Relaxed structures from a DFT study of these cases:
- the reaction Sr* + F* + CH3COOH(g) → Sr(CH3COO)* + HF(g) at a top Sr atom (originally bonded to 7 F) on SrF2(111)
- the reaction Sr(CH3COO)* + F* → Sr vacancy + SrF(CH3COO)(g) at a top Sr atom (originally bonded to 7 F) on SrF2(111)
- the reaction Sr* + 2 F* → Sr vacancy + SrF2(g) at a top Sr atom (originally bonded to 7 F) on SrF2(111)
- the reaction Sr* + 2 F* + CH3COOH(g) → Sr vacancy + SrF(CH3COO)(g) + HF(g) at a top Sr atom (originally bonded to 7 F) on SrF2(111)
- the etch reaction SrF2(s) + CH3COOH(g) → SrF(CH3COO)(g) + HF(g) of bulk SrF2 (Fm-3m)
- a top Sr atom (originally bonded to 7 F) carrying 1 CH3COO (the surface has 1 F fewer) on SrF2(111)

They can include metastable forms and reference structures, such as a clean host or a free molecule. Learned potentials proposed many of the starting structures, and made any amorphous part.

A slab (2 C, 53 F, 3 H, 2 O and 27 Sr atoms), relaxed in r2SCAN+rVV10 with the first 18 atoms held:
87
Lattice="12.2258 0 0 6.1129 10.5879 0 0 0 27.5" pbc="T T F"
F 2.039 3.528 6.001
F 6.114 3.528 6.001
F 10.19 3.528 6
F 4.077 7.057 6.001
F 8.152 7.057 6.001
F 12.227 7.057 6.001
F 6.114 10.587 6.001
F 10.19 10.587 6
F 14.265 10.586 6.001
Sr 4.076 2.352 6.808
Sr 8.152 2.352 6.808
Sr 12.227 2.352 6.808
Sr 6.114 5.881 6.809
Sr 10.189 5.881 6.808
Sr 14.265 5.881 6.808
Sr 8.152 9.41 6.808
Sr 12.227 9.41 6.808
Sr 16.302 9.41 6.809
F 6.115 1.176 7.648
F 4.077 4.706 7.646
F 14.266 8.235 7.646
F 2.039 1.173 7.651
F 10.187 1.176 7.661
F 8.152 4.702 7.661
F 12.227 4.705 7.651
F 6.114 8.234 7.653
F 10.188 8.235 7.651
F 12.227 2.349 9.285
F 4.075 2.352 9.279
F 8.151 2.351 9.29
F 6.12 5.882 9.287
F 10.187 5.882 9.285
F 14.264 5.881 9.278
F 8.147 9.407 9.291
F 12.227 9.409 9.279
F 16.305 9.415 9.287
Sr 2.036 1.174 10.129
Sr 6.113 1.175 10.119
Sr 10.185 1.188 10.148
Sr 4.074 4.708 10.114
Sr 8.162 4.695 10.149
Sr 12.226 4.704 10.13
Sr 6.114 8.234 10.133
Sr 10.188 8.233 10.129
Sr 14.267 8.231 10.115
F 4.086 0.004 10.966
F 12.21 0.007 10.99
F 2.042 3.527 10.965
F 6.104 3.532 10.963
F 10.203 3.536 10.981
F 8.151 7.037 10.991
F 4.077 7.058 10.967
F 12.228 7.062 10.965
F 14.263 10.577 10.965
F 2.055 1.164 12.592
F 6.138 1.189 12.594
F 4.069 4.713 12.589
F 12.256 4.722 12.606
F 6.114 8.234 12.608
F 14.268 8.224 12.59
F 10.187 8.253 12.592
F 10.125 1.213 12.66
F 8.153 4.629 12.661
Sr 2.048 3.53 13.442
Sr 6.057 3.538 13.427
Sr 4.078 7.059 13.444
Sr 12.234 7.065 13.442
Sr 14.246 10.534 13.428
Sr 10.189 10.587 13.446
Sr 12.223 0.004 13.458
Sr 10.269 3.573 13.527
Sr 8.154 7.05 13.458
F 12.293 2.335 14.204
F 6.103 5.873 14.248
F 10.208 5.946 14.205
F 16.291 9.404 14.248
F 4.07 2.351 14.255
F 14.277 5.888 14.253
F 8.149 9.409 14.251
F 12.223 9.405 14.254
O 7.904 2.212 14.661
C 8.419 2.524 15.809
O 9.491 3.132 15.922
H 7.533 1.019 17.046
C 7.639 2.105 17.033
H 6.628 2.515 16.986
H 8.133 2.438 17.942

A slab (2 C, 53 F, 3 H, 2 O and 27 Sr atoms), relaxed in r2SCAN+rVV10 with the first 18 atoms held:
87
Lattice="12.2258 0 0 6.1129 10.5879 0 0 0 27.5" pbc="T T F"
F 2.039 3.528 6.001
F 6.114 3.528 6.001
F 10.19 3.528 6
F 4.077 7.057 6.001
F 8.152 7.057 6.001
F 12.227 7.057 6.001
F 6.114 10.587 6.001
F 10.19 10.587 6
F 14.265 10.586 6.001
Sr 4.076 2.352 6.808
Sr 8.152 2.352 6.808
Sr 12.227 2.352 6.808
Sr 6.114 5.881 6.809
Sr 10.189 5.881 6.808
Sr 14.265 5.881 6.808
Sr 8.152 9.41 6.808
Sr 12.227 9.41 6.808
Sr 16.302 9.41 6.809
F 10.189 1.176 7.647
F 8.153 4.706 7.645
F 6.115 8.234 7.646
F 2.038 1.177 7.661
F 6.114 1.173 7.651
F 4.077 4.704 7.651
F 12.228 4.702 7.661
F 10.19 8.233 7.653
F 14.263 8.235 7.651
F 4.076 2.349 9.284
F 8.151 2.352 9.279
F 12.226 2.351 9.29
F 6.114 5.881 9.277
F 10.195 5.881 9.287
F 14.263 5.882 9.284
F 8.155 9.415 9.287
F 12.222 9.407 9.291
F 16.302 9.409 9.279
Sr 2.035 1.188 10.148
Sr 6.112 1.174 10.129
Sr 10.188 1.175 10.119
Sr 4.075 4.703 10.129
Sr 8.15 4.708 10.114
Sr 12.237 4.695 10.148
Sr 6.116 8.23 10.114
Sr 10.19 8.234 10.133
Sr 14.263 8.233 10.129
F 4.06 0.008 10.99
F 8.161 0.004 10.966
F 2.052 3.536 10.981
F 6.118 3.527 10.964
F 10.18 3.532 10.964
F 12.226 7.038 10.991
F 4.078 7.061 10.963
F 8.152 7.058 10.967
F 6.113 10.577 10.964
F 6.131 1.165 12.592
F 10.213 1.19 12.594
F 4.105 4.721 12.605
F 8.144 4.712 12.589
F 6.116 8.224 12.59
F 10.189 8.234 12.607
F 14.263 8.253 12.592
F 1.975 1.213 12.659
F 12.227 4.63 12.659
Sr 6.123 3.529 13.441
Sr 10.133 3.539 13.426
Sr 4.082 7.064 13.441
Sr 8.153 7.059 13.445
Sr 6.096 10.533 13.428
Sr 14.265 10.586 13.446
Sr 4.072 0.004 13.458
Sr 2.116 3.573 13.527
Sr 12.23 7.051 13.458
F 4.141 2.335 14.205
F 10.178 5.874 14.247
F 14.282 5.945 14.205
F 8.14 9.404 14.248
F 8.146 2.351 14.256
F 6.127 5.888 14.252
F 12.225 9.409 14.25
F 16.298 9.405 14.253
O 11.987 2.213 14.658
C 12.503 2.516 15.807
O 13.571 3.13 15.924
H 11.655 0.985 17.038
C 11.732 2.075 17.029
H 10.71 2.458 16.983
H 12.217 2.414 17.94

A slab (2 C, 53 F, 3 H, 2 O and 27 Sr atoms), relaxed in r2SCAN+rVV10 with the first 18 atoms held:
87
Lattice="12.2258 0 0 6.1129 10.5879 0 0 0 27.5" pbc="T T F"
F 2.039 3.528 6.001
F 6.114 3.528 6.001
F 10.19 3.528 6
F 4.077 7.057 6.001
F 8.152 7.057 6.001
F 12.227 7.057 6.001
F 6.114 10.587 6.001
F 10.19 10.587 6
F 14.265 10.586 6.001
Sr 4.076 2.352 6.808
Sr 8.152 2.352 6.808
Sr 12.227 2.352 6.808
Sr 6.114 5.881 6.809
Sr 10.189 5.881 6.808
Sr 14.265 5.881 6.808
Sr 8.152 9.41 6.808
Sr 12.227 9.41 6.808
Sr 16.302 9.41 6.809
F 4.077 4.703 7.646
F 8.151 4.703 7.646
F 12.227 4.704 7.648
F 2.037 1.176 7.661
F 6.114 1.176 7.653
F 10.191 1.176 7.661
F 6.114 8.234 7.651
F 10.192 8.235 7.65
F 14.262 8.235 7.651
F 4.074 2.347 9.287
F 8.154 2.347 9.287
F 12.227 2.352 9.29
F 6.114 5.881 9.278
F 10.189 5.881 9.279
F 14.265 5.882 9.279
F 8.154 9.412 9.284
F 12.227 9.416 9.291
F 16.3 9.411 9.285
Sr 2.025 1.172 10.148
Sr 6.114 1.175 10.133
Sr 10.202 1.172 10.148
Sr 4.08 4.705 10.114
Sr 8.148 4.705 10.115
Sr 12.227 4.705 10.119
Sr 6.114 8.236 10.128
Sr 10.19 8.236 10.128
Sr 14.265 8.236 10.129
F 4.06 0.01 10.99
F 8.168 0.009 10.99
F 2.046 3.534 10.965
F 6.114 3.528 10.967
F 10.182 3.534 10.965
F 12.227 7.047 10.967
F 4.074 7.055 10.963
F 8.155 7.055 10.963
F 6.114 10.571 10.981
F 6.114 1.176 12.608
F 4.086 4.708 12.59
F 8.142 4.708 12.59
F 12.227 4.677 12.594
F 6.114 8.2 12.605
F 10.206 8.226 12.592
F 14.248 8.226 12.592
F 1.973 1.212 12.66
F 10.254 1.212 12.66
Sr 6.114 3.526 13.445
Sr 2.075 3.572 13.428
Sr 10.152 3.571 13.428
Sr 4.074 7.049 13.441
Sr 8.154 7.049 13.441
Sr 12.227 7.059 13.445
Sr 4.069 0 13.458
Sr 8.159 0 13.458
Sr 6.114 10.496 13.526
F 4.076 2.366 14.249
F 8.152 2.365 14.248
F 8.198 9.362 14.205
F 16.255 9.362 14.204
F 6.114 5.866 14.252
F 10.187 5.888 14.254
F 14.267 5.888 14.254
F 12.227 9.413 14.25
O 12.227 2.63 14.66
C 12.227 2.029 15.808
O 12.224 0.797 15.922
C 12.233 2.914 17.032
H 11.364 3.575 17.014
H 13.114 3.559 17.015
H 12.228 2.321 17.941

A slab (2 C, 53 F, 3 H, 2 O and 27 Sr atoms), relaxed in r2SCAN+rVV10 with the first 18 atoms held:
87
Lattice="12.2258 0 0 6.1129 10.5879 0 0 0 27.5" pbc="T T F"
F 2.039 3.528 6.001
F 6.114 3.528 6.001
F 10.19 3.528 6
F 4.077 7.057 6.001
F 8.152 7.057 6.001
F 12.227 7.057 6.001
F 6.114 10.587 6.001
F 10.19 10.587 6
F 14.265 10.586 6.001
Sr 4.076 2.352 6.808
Sr 8.152 2.352 6.808
Sr 12.227 2.352 6.808
Sr 6.114 5.881 6.809
Sr 10.189 5.881 6.808
Sr 14.265 5.881 6.808
Sr 8.152 9.41 6.808
Sr 12.227 9.41 6.808
Sr 16.302 9.41 6.809
F 6.114 8.233 7.646
F 10.189 8.233 7.647
F 14.265 8.232 7.646
F 2.041 1.176 7.65
F 6.112 1.176 7.651
F 10.189 1.175 7.651
F 4.076 4.705 7.653
F 8.155 4.705 7.661
F 12.225 4.705 7.661
F 4.076 2.357 9.291
F 8.149 2.353 9.285
F 12.229 2.353 9.284
F 6.116 5.876 9.287
F 10.189 5.882 9.29
F 14.262 5.877 9.287
F 8.151 9.411 9.279
F 12.227 9.411 9.279
F 16.302 9.41 9.278
Sr 2.039 1.178 10.129
Sr 6.114 1.177 10.128
Sr 10.189 1.177 10.129
Sr 4.076 4.705 10.133
Sr 8.165 4.701 10.148
Sr 12.214 4.701 10.148
Sr 6.11 8.234 10.114
Sr 10.189 8.235 10.119
Sr 14.268 8.234 10.115
F 6.13 3.539 10.99
F 10.189 3.513 10.981
F 14.248 3.539 10.99
F 4.077 7.057 10.967
F 8.144 7.063 10.964
F 12.234 7.063 10.964
F 6.117 10.584 10.963
F 10.189 10.576 10.966
F 14.261 10.584 10.964
F 10.189 1.143 12.606
F 2.056 1.167 12.592
F 6.097 1.167 12.592
F 4.077 4.705 12.608
F 6.104 8.237 12.59
F 10.189 8.206 12.595
F 14.274 8.237 12.59
F 8.216 4.741 12.66
F 12.163 4.741 12.66
Sr 4.076 0 13.445
Sr 4.076 7.056 13.445
Sr 8.114 7.101 13.428
Sr 12.264 7.101 13.428
Sr 6.117 10.579 13.441
Sr 14.262 10.579 13.441
Sr 10.19 3.439 13.526
Sr 6.121 3.53 13.458
Sr 14.258 3.53 13.458
F 8.104 2.304 14.205
F 12.274 2.304 14.205
F 6.114 5.895 14.249
F 14.264 5.895 14.25
F 4.076 2.355 14.25
F 8.149 9.416 14.255
F 12.229 9.417 14.254
F 16.302 9.396 14.253
O 10.189 6.155 14.658
C 10.19 5.557 15.807
O 10.192 4.325 15.924
C 10.192 6.444 17.029
H 9.325 7.107 17.006
H 11.075 7.087 17.015
H 10.182 5.853 17.94

A molecule (2 C, 1 F, 3 H, 2 O and 1 Sr atoms), relaxed in r2SCAN+rVV10:
9
pbc="F F F"
Sr 0.881 -0.784 -2.371
F 0.114 -0.385 -4.294
O -0.348 -1.135 -0.316
C 0.123 -0.067 0.186
C -0.325 0.341 1.564
O 0.935 0.68 -0.443
H -1.27 0.88 1.467
H -0.509 -0.536 2.181
H 0.4 1.005 2.027
